First-principles data

compound	symmetry	system	method	remark	result
ordered Hg0.6Zn0.4S	I-4m2, no. 119	-	DFT (PBEsol)	-	minimum optical phonon frequency ω_min at the Γ point (imaginary modes negative) 23.07 1/cm; strong-absorption edge at α = 10 × 10⁴ cm⁻¹ 1.951 eV; spectral reflectance at 589 nm 28.03 %; n at 589 nm 3.132; k at 589 nm 0.577; n at 193 nm 2.077
ZnCl2	-	sheet, -0.75% biaxial strain in its plane	PBEsol+U	-	minimum optical phonon frequency ω_min at the Γ point (imaginary modes negative) 129.5 1/cm
CuPdTi4	P4/mmm, no. 123	-	EAM (force field)	doubtful: it relaxed to a cell whose proportions differ from the given one's by over 8%	minimum optical phonon frequency ω_min at the Γ point (imaginary modes negative) 101.4 1/cm
PbS2	P4/nmm, no. 129	-	r2SCAN meta-GGA	-	minimum optical phonon frequency ω_min at the Γ point (imaginary modes negative) 21.88 1/cm
W6TaHf2	C2/m, no. 12	-	PET-OMat-S (machine-learned potential)	-	minimum optical phonon frequency ω_min at the Γ point (imaginary modes negative) 106.7 1/cm
AgPt7	Fm-3m, no. 225	-	EAM (force field)	-	minimum optical phonon frequency ω_min at the Γ point (imaginary modes negative) 68.96 1/cm
Sc2PdZn	Fm-3m	-	DFT (PBEsol)	doubtful: differences from other cells or methods may come from unequal k-meshes, smearings or other settings	minimum optical phonon frequency ω_min at the Γ point (imaginary modes negative) 78.01 1/cm
IrTaBaO6	P312, no. 149	-	r2SCAN meta-GGA	-	minimum optical phonon frequency ω_min at the Γ point (imaginary modes negative) -367.9 1/cm
W3Ru3AgAl	Pmm2	-	PET-MAD-S 1.6 (machine-learned potential)	-	minimum optical phonon frequency ω_min at the Γ point (imaginary modes negative) 95.84 1/cm
BiRuBa2O6	Fm-3m, no. 225	-	MACE-MPA-0 (machine-learned potential)	not the ground state	minimum optical phonon frequency ω_min at the Γ point (imaginary modes negative) -107.3 1/cm
GeSb2Se4	I-4m2, no. 119	-	DFT (PBEsol)	-	minimum optical phonon frequency ω_min at the Γ point (imaginary modes negative) -107.8 1/cm
BeCd2Se2Te	P3m1	-	r2SCAN meta-GGA	-	minimum optical phonon frequency ω_min at the Γ point (imaginary modes negative) 31.16 1/cm
Zn2RuTi3	P4/mmm, no. 123	-	MACE-MPA-0 (machine-learned potential)	-	minimum optical phonon frequency ω_min at the Γ point (imaginary modes negative) 104.5 1/cm
AlHg2NaS4	I-42m, no. 121	-	PET-OMat-S (machine-learned potential)	-	minimum optical phonon frequency ω_min at the Γ point (imaginary modes negative) 15.60 1/cm
ordered Rb1.5Na0.5AuBi	Pm, no. 6	-	PET-MAD-S 1.6 (machine-learned potential)	-	minimum optical phonon frequency ω_min at the Γ point (imaginary modes negative) 33.19 1/cm
MoZrTi2Te8	P2/m, no. 10	-	r2SCAN+rVV10	doubtful	minimum optical phonon frequency ω_min at the Γ point (imaginary modes negative) 26.43 1/cm
CuAgRh4	Amm2, no. 38	-	DFT (PBEsol)	-	minimum optical phonon frequency ω_min at the Γ point (imaginary modes negative) 97.16 1/cm
Ru	-	-0.8% biaxial strain parallel to (0001)	r2SCAN meta-GGA	-	minimum optical phonon frequency ω_min at the Γ point (imaginary modes negative) 197.8 1/cm
Ir2Ga2Sn	P-3m1	-	PET-OMat-S (machine-learned potential)	-	minimum optical phonon frequency ω_min at the Γ point (imaginary modes negative) 79.79 1/cm
PbAu5Ge	P4/mmm, no. 123	-	HSE06 hybrid DFT	-	minimum optical phonon frequency ω_min at the Γ point (imaginary modes negative) 20.52 1/cm
AlSe	-	isolated sheet	MACE-MPA-0 (machine-learned potential)	-	minimum optical phonon frequency ω_min at the Γ point (imaginary modes negative) 60.77 1/cm
CdCu2SiS2Se2	C2, no. 5	-	PET-OMat-S (machine-learned potential)	-	minimum optical phonon frequency ω_min at the Γ point (imaginary modes negative) 48.86 1/cm
TaBiPb2O6	Pmm2, no. 25	-	PET-OMat-S (machine-learned potential)	-	minimum optical phonon frequency ω_min at the Γ point (imaginary modes negative) -122.9 1/cm
LaSi2	I41/amd	on the lattice of CmSi2	r2SCAN meta-GGA	-	minimum optical phonon frequency ω_min at the Γ point (imaginary modes negative) 130.2 1/cm
CdSn2Pb3S6	C2/m, no. 12	-	DFT (PBEsol)	-	minimum optical phonon frequency ω_min at the Γ point (imaginary modes negative) 36.20 1/cm
Hg2GeTe4	I-4	-	MACE-MPA-0 (machine-learned potential)	-	minimum optical phonon frequency ω_min at the Γ point (imaginary modes negative) 32.75 1/cm
AlB7P6As2	P3m1, no. 156	-	MACE-MPA-0 (machine-learned potential)	-	minimum optical phonon frequency ω_min at the Γ point (imaginary modes negative) 44.03 1/cm
TaB12	Fm-3m, no. 225	-	PET-OMat-S (machine-learned potential)	-	minimum optical phonon frequency ω_min at the Γ point (imaginary modes negative) -107.8 1/cm
CB4Cl6O	R3m, no. 160	1 GPa	HSE06+D3	-	minimum optical phonon frequency ω_min at the Γ point (imaginary modes negative) 36.99 1/cm
Hf5Tl2N3	R-3m	-	PET-OMat-S (machine-learned potential)	-	minimum optical phonon frequency ω_min at the Γ point (imaginary modes negative) 38.88 1/cm
Cd4Pd4La3	Immm, no. 71	-	DFT (PBEsol)	-	minimum optical phonon frequency ω_min at the Γ point (imaginary modes negative) 50.64 1/cm
Zn3Mg3S2Se4	Cm, no. 8	-	MACE-MPA-0 (machine-learned potential)	-	minimum optical phonon frequency ω_min at the Γ point (imaginary modes negative) 51.33 1/cm